PBEsol + transition-state theory with r2SCAN vibrations gives CuAl (C2/m) (0.2 at% Al above stoichiometry, axes chosen so that β = 125°) (remark: the same calculation in r2SCAN missed its lab check on diffusion in compounds; leaves out a mechanism that could be faster; a lower path may exist) an E$_a$(Cu, ∥ c, 300 °C) for net transport, non-tracer of 1.40 eV, a log₁₀ of the c-axis Cu diffusivity for net mass transport (not the tracer diffusivity) in cm²/s at 100 °C of -22.0, a log₁₀ of the c-axis Cu diffusivity for net mass transport (not the tracer diffusivity) in cm²/s at 300 °C of -15.3 and a log₁₀ of the c-axis Cu diffusivity for net mass transport (not the tracer diffusivity) in cm²/s at 400 °C of -13.5.
RPBE + transition-state theory with r2SCAN vibrations predicts that Cu3Al (Pmmn) (stoichiometric crystal, with the a axis shorter than b) (remark: the same calculation in r2SCAN missed its lab check on diffusion in compounds; leaves out a mechanism that could be faster; a lower path may exist) has an Arrhenius activation energy of the a-axis net-transport diffusion coefficient (not the tracer one) of Cu at 300 °C of 1.62 eV, a log10 D_Cu (cm²/s) at 100 °C, ∥ a, net transport, not tracer of -23.3, a log10 D_Cu (cm²/s) at 300 °C, ∥ a, net transport, not tracer of -15.7 and a log10 D_Cu (cm²/s) at 400 °C, ∥ a, net transport, not tracer of -13.6.